At the MACE-MPA-0 (machine-learned potential) level, Ni6Co4CuAl [Imm2] shows a shear modulus (Hill average) of 92.06 GPa, a Young's modulus (Hill average) of 237.7 GPa, a highest zone-centre vibration of the computed cell of 313.0 cm⁻¹, an energy of mixing from Ni6Cu5Al and Ni6Co5Al in the Immm structure of 16.77 meV/atom, a Poisson's ratio (Hill average) of 0.291 and a longitudinal speed of sound in a polycrystal of 6.097 km/s. At the r²SCAN level, As_{Se} (next to 2 Bi, 3 In and 1 La) in monoclinic BiIn2LaSe4 [#10] (on 1 of 16 sublattice sites) shows a lattice constant a of 7.505 Å, a lattice constant b of 4.310 Å, a lattice constant c of 7.850 Å, a mean distance from the doped site to its 6 nearest neighbours of 3.053 Å and a change in volume per atom of -1.588 %. At the GGA-PBEsol level, the trigonal Ga2SrSi2 (11-20) surface [#164] (4.2 Å thin film) shows a computed smallest direct gap of 0.671 eV. At the optB88-vdW level, WVS4 [Pmma] shows a density of states within about 0.4 eV of the Fermi level of 0.499 states/eV per atom. At the HSE06 level, Au substituting for Zn (next to 8 Y and 6 Zn) in Y6RhZn5 [C2/m] (1 in 15) shows a density of states within about 0.4 eV of the Fermi level of 0.518 states/eV per atom. According to HSE06+D3(BJ), a nanosheet of monoclinic Mo2WNb2S10 [#8] (1 monolayer) has a density of states within about 0.2 eV of the Fermi level of 0.228 states/eV per atom. At the GGA-PBEsol level, a neutral V-on-In antisite in V2Ru3In [P4/mmm] (24-atom cell) shows a density of states within about 0.4 eV of the Fermi level of 1.096 states/eV per atom, a spin polarisation near the Fermi level of 3.74 %, a net spin moment of the cell of 0.600 μB and a largest spin moment on one atom of 0.382 μB. According to SCAN, cubic PtSi2 [#225] has a density of states within about 0.4 eV of the Fermi level of 0.267 states/eV per atom. According to GGA-PBEsol, tetragonal NiRb2F4 [#139] (remark: doubtful) has a computed widest gap near the Fermi level of 1.619 eV. According to TASK, the monoclinic Mg3SSe2 (010) surface [#9] (18.6 Å thin film) has a computed band gap of 4.82 eV. At the r2SCAN+rVV10 level, Pt_{Ni} in orthorhombic GaNi2Y2 [#71] (on 1 of 12 sublattice sites) shows a density of states within about 0.4 eV of the Fermi level of 0.692 states/eV per atom. According to r²SCAN, trigonal CoIr [#164] has a net magnetic moment of 1.00 μB per atom. At the HSE06 level, a (100)-oriented film of Ni2Si (dinickel silicide) (around 8 angstroms thick, outermost nickel swapped out for platinum) shows a density of states within about 0.2 eV of the Fermi level of 0.211 states/eV per atom. At the GGA-PBEsol level, the trigonal NbZrCGe (11-20) surface [#164] (4.9 Å thin film) shows a density of states within about 0.2 eV of the Fermi level of 0.795 states/eV per atom. According to r²SCAN, As substituting for Se (site 3 of 3) in a sheet of In8Te2Se3S3 (1 in 6) has a lattice constant a of 4.010 Å, a lattice constant b of 14.02 Å, a height between the outermost atoms of 5.681 Å, a mean distance from the doped site to its 3 nearest neighbours of 2.617 Å and a change in area per atom of -1.216 %. According to r²SCAN, the (11-20) surface of PdNiCuIn2 [P3m1] (6.4 Å film) has a mean distance to the nearest neighbour of 2.546 Å, a distance between the film's outermost nuclei of 4.567 Å and a shortest distance between two atoms of 2.466 Å. According to HSE06, Zr_{Hf} (site 1 of 3) in rhombohedral Hf5N4 [#166] (on 1 of 20 sublattice sites) has a density of states within about 0.4 eV of the Fermi level of 0.353 states/eV per atom. At the SOGGA level, Bi substituting for Te in stannite Cu2CdSiTe4 [I-42m] (1 in 16) (remark: doubtful: it includes the strain energy of another functional's geometry) shows a substitution energy of 1.18 eV. At the vdW-DF level, monoclinic AgYCaSrSe4 [#10] shows a volume of 28.0 Å³ per atom. At the HSE06 level, Pt_{Al} in zinc aluminate spinel [#227] (on 1 of 8 sublattice sites) shows a lattice constant a of 8.170 Å, a mean distance from the doped site to its 6 nearest neighbours of 2.097 Å and a change in volume per atom of 3.326 %. At the HSE06+D3 level, orthorhombic ZrGeSeTe3 [#36] shows a computed smallest direct gap of 1.189 eV. According to HISS, the (010) surface of InBiS2 [C2/m] (7.4 Å film) has a computed band gap of 0.51 eV. At the BLYP level, the rhombohedral TaYN2 (10-10) surface [#166] (3.7 Å thin film) (remark: doubtful) shows a density of states within about 0.2 eV of the Fermi level of 0.383 states/eV per atom. At the PET-MAD-S 1.6 (machine-learned potential) level, the (100) surface of Mg2HgZn2Te5 [Imm2] (6.7 Å film) shows a surface energy of 0.35 J/m².